compound	symmetry	case	theory	result
Al₂Hf₆N	Fm3̄m	dilute solid solution of tin	DFT (r2SCAN)	enthalpy of dissolution per Sn atom -1.19 eV; dissolution energy of tin at saturation 0.04 eV; Sn impurity relaxation volume Ω_rel 3.5 Å³
CoIr₃	I4/mmm	dilute solid solution of tin	DFT (r2SCAN)	enthalpy of dissolution per Sn atom 0.37 eV; dissolution energy of tin at saturation 0.88 eV; Sn impurity relaxation volume Ω_rel 8.1 Å³
N₃ScTi₂	Immm	dilute solid solution of tin	DFT (r2SCAN)	enthalpy of dissolution per Sn atom 3.39 eV; dissolution energy of tin at saturation 3.39 eV; Sn impurity relaxation volume Ω_rel 6.8 Å³
Nb2Mo2C3	C2/m	dilute Sn solute	DFT (r2SCAN)	enthalpy of dissolution per Sn atom 3.61 eV; dissolution energy of tin at saturation 3.61 eV; Sn impurity relaxation volume Ω_rel 3.7 Å³
ScZr3N	Pm-3m	dilute Sn solute	DFT (r2SCAN)	enthalpy of dissolution per Sn atom -1.42 eV; dissolution energy of tin at saturation 0.30 eV; Sn impurity relaxation volume Ω_rel -2.3 Å³
C₂Hf₆N₃	P3̄1m	dilute solid solution of tin	DFT (r2SCAN)	enthalpy of dissolution per Sn atom 4.65 eV; dissolution energy of tin at saturation 5.68 eV; Sn impurity relaxation volume Ω_rel 23.2 Å³
C₂GaZr₃	P6₃/mmc	dilute solid solution of tin	DFT (r2SCAN)	enthalpy of dissolution per Sn atom -1.26 eV; dissolution energy of tin at saturation -0.21 eV; Sn impurity relaxation volume Ω_rel 3.9 Å³
Ru₃W	P6₃/mmc	dilute solid solution of tin	DFT (r2SCAN)	enthalpy of dissolution per Sn atom 0.18 eV; dissolution energy of tin at saturation 0.38 eV; Sn impurity relaxation volume Ω_rel 5.9 Å³
τ-Al₂B₆Co₂₁	-	dilute solid solution of tin	DFT (r2SCAN)	enthalpy of dissolution per Sn atom 0.10 eV; dissolution energy of tin at saturation 0.10 eV; Sn impurity relaxation volume Ω_rel 5.2 Å³
PtGe2	Pnnm	dilute Sn solute	DFT (r2SCAN)	enthalpy of dissolution per Sn atom 0.12 eV; dissolution energy of tin at saturation 0.31 eV; Sn impurity relaxation volume Ω_rel 7.5 Å³; binding energy Eb of the Sn–vacancy pair 0.28 eV
N₄ScZr₅	C2/m	dilute solid solution of tin	DFT (r2SCAN)	enthalpy of dissolution per Sn atom 2.24 eV; dissolution energy of tin at saturation 3.58 eV; Sn impurity relaxation volume Ω_rel 0.4 Å³
Co₂₅Ni₄	I4̄3m	dilute solid solution of tin	DFT (r2SCAN)	enthalpy of dissolution per Sn atom 0.04 eV; dissolution energy of tin at saturation 0.45 eV; Sn impurity relaxation volume Ω_rel 7.7 Å³
YSi2	P6/mmm	dilute Sn solute	DFT (r2SCAN)	enthalpy of dissolution per Sn atom 1.02 eV; dissolution energy of tin at saturation 1.02 eV; Sn impurity relaxation volume Ω_rel 16.3 Å³
C₂N₄Ti₉	P3̄c1	dilute solid solution of tin	DFT (r2SCAN)	enthalpy of dissolution per Sn atom 4.17 eV; dissolution energy of tin at saturation 4.81 eV; Sn impurity relaxation volume Ω_rel 22.0 Å³
B₄Co₃Fe	Pm	dilute solid solution of tin	DFT (r2SCAN)	enthalpy of dissolution per Sn atom 4.32 eV; dissolution energy of tin at saturation 4.32 eV; Sn impurity relaxation volume Ω_rel 9.3 Å³
Hf4SiC2	Cmcm	dilute Sn solute	DFT (r2SCAN)	enthalpy of dissolution per Sn atom -0.04 eV; dissolution energy of tin at saturation 0.76 eV; Sn impurity relaxation volume Ω_rel 7.9 Å³